Calculated properties

BiGeTe3 [Cmc21, orthorhombic] / r2SCAN+rVV10 / shear modulus: 13 GPa / E-modulus: 32 GPa
Ca3ErO4 [Pm-3m, cubic] / r²SCAN / shear modulus: 91 GPa / E-modulus: 224 GPa
Zr4N5 [C2/m, monoclinic] / PBEsol / shear modulus: 124 GPa / E-modulus: 312 GPa
palladium dioxide [Pa-3, cubic] / r2SCAN+rVV10 / shear modulus: 120 GPa / E-modulus: 310 GPa
Sr2Bi4Ti5O18 [Aea2] / r2SCAN+rVV10 / shear modulus: 66 GPa / E-modulus: 163 GPa
ZrVSn [I4/mmm, tetragonal] / r²SCAN / shear modulus: 57.8 GPa / E-modulus: 147 GPa
vacancy-ordered double perovskite cesium tin(IV) iodide / r2SCAN+rVV10 / shear modulus: 7 GPa / E-modulus: 19 GPa
TaVO4 [I41md, tetragonal] / r2SCAN+U+rVV10 / shear modulus: 105 GPa / E-modulus: 274 GPa
HfNbRe2 [Fm-3m, cubic] / r2SCAN+rVV10 / shear modulus: 114 GPa / E-modulus: 297 GPa
MgBe7Te8 [F-43m, cubic] / r2SCAN+rVV10 / shear modulus: 34 GPa / E-modulus: 85 GPa
La5Bi3Al8O24 [R3] / r²SCAN / shear modulus: 114 GPa / E-modulus: 282 GPa
DyHS [P4/nmm] / r2SCAN+rVV10 / shear modulus: 63 GPa / E-modulus: 157 GPa
BiCu3S4 [Pmn21, orthorhombic] / r²SCAN / shear modulus: 16 GPa / E-modulus: 46 GPa
L12 titanium trialuminide [Pm-3m, cubic] / r²SCAN / shear modulus: 79 GPa / E-modulus: 192 GPa; vs experiment: TiAl3 (tI8, I4/mmm): shear modulus = 93 GPa (polycrystal, average of single-crystal constants), Young's modulus = 215.7 GPa (polycrystal, average of single-crystal constants)
LiYSnTe3 [Imm2, orthorhombic] / r2SCAN+rVV10 / shear modulus: 24 GPa / E-modulus: 59 GPa
Sr2VMoO6 [Fm-3m, cubic] / r²SCAN / shear modulus: 106 GPa / E-modulus: 266 GPa
AgFe2Se3 [Pnma, orthorhombic] / r²SCAN / shear modulus: 14 GPa / E-modulus: 39 GPa
KNa4LiAlAs3 [P-1, triclinic] / r²SCAN / shear modulus: 17 GPa / E-modulus: 41 GPa
Be3P2 [P213] / r2SCAN+rVV10 / shear modulus: 59 GPa / E-modulus: 146 GPa
Pt2TiO4 [I41/amd, tetragonal] / r2SCAN+U / shear modulus: 29 GPa / E-modulus: 80 GPa
Zr2TiCu3 [P63/mmc, hexagonal] / r²SCAN / shear modulus: 54 GPa / E-modulus: 143 GPa
Ba2ZnNpO6 [Fm-3m] / r2SCAN+U / shear modulus: 53 GPa / E-modulus: 140 GPa
Ru4Os5Ga3Al3Si9 [P-1] / r²SCAN / shear modulus: 120 GPa / E-modulus: 303 GPa
ordered Ta1.5Nb1.5Sn [R32, rhombohedral] / r²SCAN / shear modulus: 21 GPa / E-modulus: 60 GPa
HoV6Sn6 [P6/mmm, hexagonal] / r²SCAN / shear modulus: 88 GPa / E-modulus: 216 GPa
Si2O3 [R-3c] / r²SCAN / shear modulus: 29 GPa / E-modulus: 70 GPa
ordered CdSe0.25S0.75 [I-42m, tetragonal] / r2SCAN+rVV10 / shear modulus: 16 GPa / E-modulus: 43 GPa
MgO [Fm-3m] / r²SCAN / shear modulus: 135 GPa / E-modulus: 319 GPa; vs experiment: shear modulus = 130 GPa (rock salt, 293 K), Young's modulus = 303.4 GPa (ceramic)
MgCoAlO4 [Imma, orthorhombic] / r2SCAN+U / shear modulus: 98 GPa / E-modulus: 254 GPa
Mn2Ge [P-62m, hexagonal] / r²SCAN / shear modulus: 64 GPa / E-modulus: 163 GPa
Ag2HgCl4 [Cmmm, orthorhombic] / r2SCAN+rVV10 / shear modulus: 9 GPa / E-modulus: 25 GPa
Nd3MoCr2B12 [C2/m] / r²SCAN / shear modulus: 186 GPa / E-modulus: 423 GPa